First-principles data

FeNi₃B₄ [Pm]
functional: DFT (PBEsol)
Fe–neighbour distance averaged over the 7 closest atoms: 2.101 Å
Ni–neighbour distance averaged over the 7 closest atoms: 2.134 Å